Simulation summary

Within LDA, wurtzite-structure AlN alloyed with La at 8.33% cation-site occupancy, La atoms filling entire columns along c (Al44La4N48 cell at zero stress, uniform ferroelectric switching through the h-BN-like structure) (remark: not checked against measurements) is found to have a ferroelectric switching barrier of 263.1 meV per formula unit, an E_reversed − E_initial (dopants fixed in place) of 0.0 meV per formula unit and a half the switched polarization along c of 131.0 μC cm⁻². Within PBEsol, Pca2_1 Hf0.5Zr0.5O2:(Ga,Sc) with 3.12% Ga and 3.12% Sc on the cation sublattice and 1.56% charge-compensating V_O on the O sublattice (stress-free, single Hf15Zr15GaScO63 special quasirandom structure, collective polarization reversal through the nonpolar tetragonal intermediate) (remark: not checked against measurements) is found to have a ferroelectric switching barrier of 49.3 meV per formula unit, an E_reversed − E_initial (dopants fixed in place) of 29.3 meV per formula unit and a half the switched polarization along c of 48.9 μC cm⁻². Within LDA, wurtzite Al0.83Sc0.17N containing 12.5 at.% yttrium relative to total cations (σ = 0, Al34Sc8Y6N48 SQS (one configuration), homogeneous P reversal, wurtzite → h-BN-like → inverted wurtzite) (remark: not checked against measurements) is found to have a ferroelectric switching barrier of 101.1 meV per formula unit and an E_reversed − E_initial (dopants fixed in place) of -0.6 meV per formula unit. Within HSE06 on r²SCAN+rVV10 geometries, wurtzite GaN with Sc on 25% of the cation sites, with the dopants confined to every second basal plane (stress-free, Ga36Sc12N48 cell, uniform polarization reversal through the layered hexagonal structure) (remark: not checked against measurements) is found to have a ferroelectric switching barrier of 291.1 meV per formula unit. Pca2₁ HfO2 with 6.25% Ce on the cation sites ((001) film, -2% biaxial strain, Hf30Ce2O64 SQS cell, homogeneous polarization switching with polar and spacer layers interchanged) was studied in PBEsol (remark: not checked against measurements), where its ferroelectric switching barrier equals 65.7 meV per formula unit, its E_reversed − E_initial (dopants fixed in place) equals 0.0 meV per formula unit and its half the switched polarization along c equals 57.3 μC cm⁻². Within LDA, wurtzite Al0.67Sc0.33N with La on 16.7% of the cation sites (stress-free, one quasi-random Al24Sc16La8N48 cell, uniform polarization reversal through the layered hexagonal structure) (remark: not checked against measurements) is found to have a ferroelectric switching barrier of 112.9 meV per formula unit, an E_reversed − E_initial (dopants fixed in place) of 2.5 meV per formula unit and a half the switched polarization along c of 95.2 μC cm⁻². Within PBEsol, polar orthorhombic ZrO2 (space group Pca2_1) with 3.12% of the cations replaced by Nb and 1.56% of the anions replaced by N (stress-free, single Zr31NbO63N special quasirandom structure, collective polarization reversal through the nonpolar tetragonal intermediate) (remark: not checked against measurements) is found to have a ferroelectric switching barrier of 39.7 meV per formula unit, an E_reversed − E_initial (dopants fixed in place) of -0.6 meV per formula unit and a half the switched polarization along c of 54.3 μC cm⁻². wurtzite Al0.67Sc0.33N containing 8.33 at.% gallium relative to total cations ((0001) thin film, in-plane biaxial strain 0%, one Al28Sc16Ga4N48 quasirandom supercell, homogeneous ferroelectric switching along the path through the planar h-BN-like configuration) was studied in PBEsol (remark: not checked against measurements), where its ferroelectric switching barrier equals 205.7 meV per formula unit and its E_reversed − E_initial (dopants fixed in place) equals 2.0 meV per formula unit. Within LDA, cation-codoped polar orthorhombic ZrO2 containing Y (6.25% of cation sites) and Nb (6.25% of cation sites) ((001) film, -2% biaxial strain, one Zr28Y2Nb2O64 SQS, lowest-barrier unconstrained switching path found, 32 f.u.) (remark: not checked against measurements; the path passes a structure below both polar states) is found to have a ferroelectric switching barrier of 29.7 meV per formula unit. polar orthorhombic (Pca21) ZrO2 ((001) film at -2% biaxial strain, lowest unconstrained path found for polarization reversal in 32 formula units) was studied in PBEsol (remark: not checked against measurements; the path passes a structure below both polar states), where its ferroelectric switching barrier equals 25.8 meV per formula unit. polar orthorhombic (Pca21) HfO2 with Y on 6.25% of the cation sites and F on 3.12% of the anion sites (stress-free, one quasi-random Hf30Y2O62F2 cell, uniform polarization reversal with oxygen crossing the cation planes, through Pbcm) was studied in PBEsol (remark: not checked against measurements), where its ferroelectric switching barrier equals 162.4 meV per formula unit, its E_reversed − E_initial (dopants fixed in place) equals -0.1 meV per formula unit and its half the switched polarization along c equals 65.9 μC cm⁻². wurtzite GaN with Zn on 8.33% of the cation sites and O on 8.33% of the anion sites (stress-free, one quasi-random Ga44Zn4N44O4 cell, uniform polarization reversal through the layered hexagonal structure) was studied in r2SCAN (remark: not checked against measurements), where its ferroelectric switching barrier equals 447.1 meV per formula unit and its E_reversed − E_initial (dopants fixed in place) equals 0.1 meV per formula unit. ferroelectric HfO2 (space group Pca2_1) doped with aluminum at 12.5% of the cation sites in clusters of neighboring atoms and compensated by vacancies at 3.12% of the oxygen sites (zero stress, Hf28Al4O62 supercell, homogeneous switching via Pbcm with O atoms crossing the cation planes) was studied in r2SCAN (remark: not checked against measurements), where its ferroelectric switching barrier equals 187.4 meV per formula unit, its E_reversed − E_initial (dopants fixed in place) equals 39.8 meV per formula unit and its half the switched polarization along c equals 85.1 μC cm⁻². Al0.67Sc0.33N:P (wurtzite, 8.33% of anion sites substituted) (no applied stress, one quasirandom Al32Sc16P4N44 supercell, lowest-energy route found for polarity inversion of 48 f.u., path unconstrained) was studied in LDA (remark: not checked against measurements), where its ferroelectric switching barrier equals 57.4 meV per formula unit. Within r2SCAN, Zr-substituted wurtzite GaN (cation-site fraction 6.25%) with compensating cation vacancies (cation-site fraction 2.08%) (σ = 0, Ga44Zr3N48 SQS (one configuration), homogeneous P reversal, wurtzite → h-BN-like → inverted wurtzite) (remark: not checked against measurements) is found to have a ferroelectric switching barrier of 386.4 meV per formula unit, an E_reversed − E_initial (dopants fixed in place) of 2.1 meV per formula unit and a half the switched polarization along c of 127.3 μC cm⁻². polar orthorhombic ZrO2 (space group 29) with cation-site Ni at 6.25% and compensating O vacancies on 3.12% of the O sublattice (stress-free, single Zr30Ni2O62 special quasirandom structure, collective polarization reversal through the nonpolar tetragonal intermediate) was studied in PBEsol (remark: not checked against measurements), where its ferroelectric switching barrier equals 21.5 meV per formula unit, its E_reversed − E_initial (dopants fixed in place) equals 2.1 meV per formula unit and its half the switched polarization along c equals 45.3 μC cm⁻².